AlB4N5 (I-4), +4.5% biaxial strain in the (001) plane
functional: TM
strain energy: 50.08 meV per atom
average in-plane stress (tensile positive): 25.46 GPa

ordered Cd0.75Zn0.25S0.75Te0.25 (Pm), biaxially strained by +1% in the (010) plane, cell otherwise fixed
functional: DD-r2SCANH
computed min. direct gap: 2.072 eV

Li2HgCl3I (P1)
functional: PBEsol
total (electronic + ionic) dielectric constant: 7.2

tetragonal zircon BiVO4 (I41/amd), +1.6% uniaxial strain along [100], other dimensions held
functional: MACE-MPA-0 (machine-learned potential)
strain energy: 1.996 meV per atom
uniaxial stress σ (positive in tension): 2.583 GPa

WTaTiC3 (P-6)
functional: r²SCAN
V/N: 10.9 Å³ per atom

HfV3C4 (Pmm2)
functional: optB86b-vdW
remark: doubtful: it includes the strain energy of another functional's geometry
formation energy from the elements: -0.03 eV per atom

MgZrSe2 (P63/mmc)
functional: PBEsol
hole effective mass (harmonic mean over directions): 0.349 m_e

KCdP (P-6m2)
functional: PET-OMAD-S (machine-learned potential)
arithmetic mean of the Voigt and Reuss shear moduli: 17.63 GPa
Hill Young's modulus E_H: 44.40 GPa
C11: 91.82 GPa
C12: 38.52 GPa
C13: 7.85 GPa
C33: 33.06 GPa